{"formula": "a free-standing (011) film of 8 cation layers cut from polar orthorhombic (Pca21) HfO2", "case": "polar axis c, with 1 × (NH2⁻ added on the positive face and H⁺ added on the negative face) per 37 Å² cell", "xc": "r²SCAN+rVV10", "remark": "the same calculation in HSE06 missed its lab check; sensitive to the arrangement of H; the k-mesh can miss a band edge", "bulk-referenced IP on the positive side of the polarization [eV]": 7.16, "depth of the bulk valence band maximum below the vacuum level of the negative polar face [eV]": 6.19}
{"formula": "free-standing ZrO₂ slab (parent phase: polar orthorhombic Pca21, orientation: (011), cation layers: 8)", "case": "polar axis [001], NH₃-covered surfaces (3 NH₃/38 Å² each)", "xc": "one-shot HSE06 on r²SCAN+rVV10 orbitals and geometries", "remark": "this method missed its lab check; it may have no barrier to the lower form; some molecules are loosely bound and turn easily; sensitive to the arrangement of H; only metastable; the k-mesh can miss a band edge", "bulk-referenced IP on the positive side of the polarization [eV]": 5.63, "depth of the bulk valence band maximum below the vacuum level of the negative polar face [eV]": 6.46}
{"formula": "freestanding Hf₀.₅Zr₀.₅O₂ membrane with (010) faces and 6 cation layers, derived from the monoclinic P21/c polymorph", "case": "Hf and Zr occupying alternate planes, relaxed in-plane cell vectors, as-cleaved areas used, adsorbate-free", "xc": "one-shot HSE06 on r²SCAN+rVV10 orbitals and geometries", "remark": "this method missed its lab check; the k-mesh can miss a band edge", "ionization energy (IE) from the bulk VBM to the higher of the two faces' vacuum levels [eV]": 8.89, "ionization energy from the bulk VBM at the surface with the lower vacuum level [eV]": 8.86}
{"formula": "isolated slab of 6 cation layers cut parallel to the (2̄01) plane of β-Ga₂O₃ (space group C2/m)", "case": "planes indexed in a 12.2 × 3.0 × 5.8 Å lattice, strained by +2% along both in-plane axes, bare surfaces", "xc": "one-shot HSE06 on r²SCAN+rVV10 orbitals and geometries", "remark": "not checked against measurements; the k-mesh can miss a band edge", "mean ionization potential (IP) of the top and bottom surfaces [eV]": 8.77, "mean electron affinity of the two faces [eV]": 4.83, "theoretical electronic band gap (counting any surface states) [eV]": 3.94}
{"formula": "c-CeO₂(110) (fluorite, Fm-3m, free-standing slab, 8 cation layers)", "case": "1 NH₃(ads) per side per cell, cell area 42 Å²", "xc": "one-shot HSE06 on r²SCAN+rVV10 orbitals and geometries", "remark": "not checked against measurements; sensitive to the arrangement of H; the k-mesh can miss a band edge", "mean ionization potential (IP) of the top and bottom surfaces [eV]": 5.13}
{"formula": "unsupported (0001) nanosheet of 2 cation layers taken from the wurtzite polymorph of GaN (P6_3mc)", "case": "2×2 slab, positive and negative faces covered with OH⁻ and H⁺, respectively, at 3 per 35 Å² each", "xc": "HSE06 on r²SCAN+rVV10 geometries", "remark": "this method missed its lab check; sensitive to the arrangement of H; the k-mesh can miss a band edge", "bulk-referenced IP on the positive side of the polarization [eV]": 7.38, "depth of the bulk valence band maximum below the vacuum level of the negative polar face [eV]": 4.96}
{"formula": "free-standing TiO₂(001) thin film (rutile, P42/mnm, 5 cation layers)", "case": "zero adsorbate coverage", "xc": "r²SCAN+rVV10", "remark": "the same calculation in HSE06 missed its lab check; the k-mesh can miss a band edge", "bulk-referenced ionization potential (average of the two surfaces) [eV]": 5.66}